First-principles data

As2Se2S (C2/m); r2SCAN+rVV10; wavenumber shift per unit pressure of the highest-lying mode: -13.7 cm-1/GPa; Grüneisen parameter of the highest-frequency mode: -0.82; lowest mode Grüneisen parameter γi, excluding modes below 50 cm-1: -0.82; bulk modulus: 20 GPa